First-principles data

* isolated slab with 6 metal-atom layers built from bulk P42/nmc Hf₀.₅Zr₀.₅O₂ in the (001) orientation, Miller indices referred to a 3.6 × 3.6 × 5.2 Å cell, alternating Hf and Zr planes, 2 HF adsorbed per 26 Å² cell on each surface: HSE06 on r2SCAN+rVV10 geometries (remark: not checked against measurements; it may have no barrier to the lower form; sensitive to the arrangement of H; only metastable; the k-mesh can miss a band edge) electron affinity (EA) based on the bulk conduction band edge, averaged over the top and bottom surfaces 2.86 eV
* a free-standing (110) film of 8 cation layers cut from tetragonal (P42/nmc) HfO2, indexed on a 3.6 × 3.6 × 5.2 Å cell, with 2 × (O replaced by 2 F) on each face per 26 Å² cell: r2SCAN+rVV10 (remark: not checked against measurements; it may have no barrier to the lower form; only metastable; the k-mesh can miss a band edge) depth of the bulk conduction band minimum below the higher of the two surface vacuum levels 3.02 eV, bulk-referenced electron affinity (lower-vacuum-level side) 2.99 eV